low-density a-InGaZnO4 (ρ = 5.24 g/cm³), O atom (bonded to 2 In and 1 Ga; 3.81 Å from the defect) at an O vacancy holding one H (charge +1; as H on metal; the missing O was bonded to 1 In, 1 Ga and 1 Zn; nearest metals Ga at 1.5 Å, Zn at 2.4 Å, In at 3.3 Å, Zn at 3.4 Å and Zn at 3.4 Å); DFT-r2SCAN (remark: such values missed their lab check; a learned potential made the glass); electric quadrupole coupling constant C_Q of the O-17 nucleus 5.57 MHz; η_Q 0.68